{"formula": "lone Zr adatom on bare wurtzite ZnO(101̄0)", "xc": "r2SCAN+rVV10", "remark": "a lower site may have been missed", "nearest O neighbor distance in the transition-state geometry of the most favorable hop [Å]": 1.87, "adatom z coordinate at the saddle point of the easiest hop, with the clean surface's topmost atom at z = 0 [Å]": 1.79, "Bader charge at the transition state for the most favourable hop [e]": 1.09, "absolute value of the Hirshfeld-projected spin moment on the adatom, easiest-hop TS [μ_B]": 1.66}
{"formula": "isolated N atom adsorbed on the clean α-Al₂O₃(0001) surface", "xc": "r2SCAN+rVV10", "nearest O neighbor distance in the transition-state geometry of the most favorable hop [Å]": 3.03, "adatom z coordinate at the saddle point of the easiest hop, with the clean surface's topmost atom at z = 0 [Å]": 2.51, "Bader charge at the transition state for the most favourable hop [e]": -0.02, "absolute value of the Hirshfeld-projected spin moment on the adatom, easiest-hop TS [μ_B]": 2.90}
{"formula": "a single Ni adatom on bare RuO2(110)", "xc": "rev-vdW-DF2", "closest O separation at the energetically most favourable adsorption site [Å]": 1.82, "had at the global-minimum site (zero at the clean surface's outermost atom) [Å]": 1.11, "Bader charge at the preferred adsorption site [e]": 0.75, "adatom spin moment magnitude (Hirshfeld) at the preferred adsorption site [μ_B]": 0.98}
{"formula": "single Al adatom on the uncovered anatase TiO₂(101) surface", "xc": "r2SCAN+rVV10", "remark": "the adatom is metastable, as it's lower once it enters or rearranges the surface; it lies within the top layers, so is no ordinary adatom; the program warned about an electronic state", "closest O separation at the energetically most favourable adsorption site [Å]": 1.74, "had at the global-minimum site (zero at the clean surface's outermost atom) [Å]": -0.08, "Bader charge at the preferred adsorption site [e]": 2.55, "adatom spin moment magnitude (Hirshfeld) at the preferred adsorption site [μ_B]": 0.00}
{"formula": "single Si adatom on α-quartz SiO2(0001) with 9.7 geminal silanols per nm²", "xc": "r2SCAN+rVV10", "nearest O neighbor distance in the transition-state geometry of the most favorable hop [Å]": 2.93, "adatom z coordinate at the saddle point of the easiest hop, with the clean surface's topmost atom at z = 0 [Å]": 2.22, "Bader charge at the transition state for the most favourable hop [e]": 0.02, "absolute value of the Hirshfeld-projected spin moment on the adatom, easiest-hop TS [μ_B]": 1.81}